Q: What does PET-OMAD-S (machine-learned potential) give for Zn2SnSiAs4 [I-42m] (+1.6% biaxial strain in the (001) plane) (remark: without LO-TO splitting)?
A: The top zone-centre optical mode is 385 cm-1.

Q: What does r²SCAN give for c-BAs (uniaxially strained by -3% along [001])?
A: The strain energy per atom is 10.20 meV per atom and the σ_uniaxial (tensile > 0) is -7.861 GPa.

Q: What does r²SCAN give for intermetallic PtPdCo4 [No. 216]?
A: The crystal density is 11.97 g cm⁻³, the mean NN distance is 2.495 Å, the cell parameter a is 6.680 Å and the mean nearest-neighbour (NN) distance of cobalt for a coordination number of 6 is 2.362 Å.

Q: What does WC+SOC give for intermetallic Zr2TiAu [No. 123]?
A: The density of states within about 0.2 eV of the Fermi energy is 0.900 states/eV per atom and the average vF is 2.486 10⁵ m/s.